An In atom (with a share of the trapped electrons; neighbours O at 2.14, 2.16, 2.24 and 2.30 Å; nearest metal In at 2.91 Å; 1.85 Å from the defect) at an O vacancy with one H 3.4 Å away (charge -1; as H on metal; the missing O was bonded to 2 In, 1 Ga and 1 Zn; the metals nearest to the vacant site are In at 1.9 Å, In at 1.9 Å, In at 2.5 Å, Zn at 2.5 Å and Ga at 3.3 Å) in amorphous InGaZnO_x (In/Ga/Zn molar ratio 3/1/1) was studied in HSE06 ΔSCF on r2SCAN geometries (remark: not checked against measurements; a learned potential made the glass; metals trap two of the electrons, and in HSE06 such forms are almost never as stable as charge +1; without the cell's charged background, about 0.2 eV higher per unit of positive charge), where its core-level In 3d binding-energy shift (relative to its element's mean in the defect-free film) equals -0.29 eV.